First-principles data

compound  space group  case  theory  remark  result
GeSbTe2Cl  R3m  -  r2SCAN+rVV10  -  heat of formation -0.32 eV per atom
ThNI (thorium nitride iodide)  P4/nmm  -  an optimally tuned hybrid with spin-orbit coupling  -  computed band gap 3.54 eV
IrO4PSn3  R3  -  r2SCAN+rVV10  -  heat of formation -1.61 eV per atom
Te2Yb  P4/nmm  -  r2SCAN+rVV10  the magnetic order is undecided  net spin moment 0.00 μ_B/atom
NbRuTa2  Fm-3m  -  linear response in PBEsol  -  total EPC strength 0.28
AsTe3Tl3  R3m  -  r2SCAN+rVV10  -  heat of formation -0.22 eV per atom
YCoSi  I41md  -  a learned potential, on a structure that the potential relaxed and DFT didn't  -  equilibrium volume V0 from ML force field relaxation only (no DFT relaxation) 17.86 Å3/atom; ΔEf with both energy and relaxation from an ML potential instead of DFT -0.660 eV per atom; ΔE_MLIP vs. competing phases (MLIP-relaxed, not DFT-relaxed) 103 meV/atom
Bi2CaMg  P4/nmm  -  DFT (r2SCAN)  -  average volume per atom 30.0 Å3/atom
Na8PdBi7Sb2  P4/mmm  -  r2SCAN+rVV10, for the best-conducting or the mean polarisation  -  lowest plasmon energy (best-conducting or mean polarization) 3.66 eV
AuLaSb2  P4/nmm  compare: mixture  BEEF-vdW  -  BEEF-vdW formation energy -0.749 eV per atom; BEEF-vdW ensemble standard deviation of the formation energy 0.130 eV per atom; ensemble spread of the energy of decomposition into competing phases 51 meV/atom; fraction of the ensemble in which it is lower in energy than the mixture of competing phases 40 %
KPb2SbTe4  C2/m  -  r2SCANh  -  computed band gap 1.11 eV
I3LiPd4Si  P4/mmm  -  r2SCAN+rVV10  -  volumetric mass density 6.69 g/cm3; decomposition energy (negative if stable) 97 meV/atom; cohesive energy 3.74 eV per atom; DOS at EF 0.25 per eV per atom
AlBr3Cl4Te  P2_13  -  r2SCAN+D4  -  volumetric mass density 2.90 g/cm3; decomposition energy (negative if stable) 15 meV/atom
CIr7Ru2  P-6m2  -  DFT (r2SCAN)  -  decomposition energy (negative if stable) 124 meV/atom; DOS at EF 0.84 per eV per atom
CaLuNi2Ge4  Amm2  -  DFT (r2SCAN)  -  volumetric mass density 7.38 g/cm3; decomposition energy (negative if stable) 12 meV/atom; cohesive energy 4.51 eV per atom; DOS at EF 0.32 per eV per atom
K3O12Sc2V3  Ia-3d  -  DFT (r2SCAN)  -  heat of formation -2.90 eV per atom